Calculated properties

Task: estimate the r2SCAN meta-GGA result for Ti2NbC2 in R-3m, no. 166.
Answer: total magnetic moment per atom 0.14 Bohr magnetons per atom

Task: estimate the r²SCAN+rVV10 result for TaTe2 in C2/m, no. 12 (nonmagnetic calculation).
Answer: volume per atom 26.6 A^3/atom

Q: What does r²SCAN+rVV10 give for the (010) face of ordered Hg0.5Cd0.5O in Pnnm, no. 58?
A: The specific surface energy is 0.68 J m-2.

Task: estimate the r2SCAN meta-GGA result for TiFeRh2 in Fm-3m.
Answer: total magnetic moment per atom 1.08 Bohr magnetons per atom

Q: What does r²SCAN+U give for CuV2O6 in P-1, no. 2?
A: The shear modulus G is 28 GPa and the Young's modulus (Y) is 69 GPa.

Q: What does r²SCAN+U give for inverse spinel MnFe2O4 in P4122, no. 91?
A: The density is 4.99 g/cm3.
Experiment gives MnFe2O4 (jacobsite, Fd-3m) a density of 5.1 g/cm³.

Q: What does r²SCAN+U give for Be4Al5V3O16 in Pmn21, no. 31?
A: The E_form is -3.08 eV per atom.

Task: estimate the r²SCAN+rVV10 result for Nb2SeS2 in C2/c.
Answer: density 5.72 g/cm3, energy above the lowest-energy combination of other phases 8 meV per atom and energy of cohesion 5.73 eV per atom

Q: What does r²SCAN+rVV10 give for Co2Sb2Se5 in Pmc21, no. 26?
A: The total magnetic moment per atom is 0.00 Bohr magnetons per atom.

Task: estimate the r2SCAN meta-GGA result for La3Sc2AlO9 in P-3c1.
Answer: density 6.02 g/cm3, energy above the lowest-energy combination of other phases 31 meV per atom and energy of cohesion 6.99 eV per atom

Q: What does r2SCAN meta-GGA give for ScMnSi in Pnma, no. 62?
A: The largest local moment is 3.37 μB and the absolute DOS spin polarization at EF is 0.00 %.

Task: estimate the r2SCAN meta-GGA result for La3O4F in R-3m, no. 166.
Answer: volume per atom 16.6 A^3/atom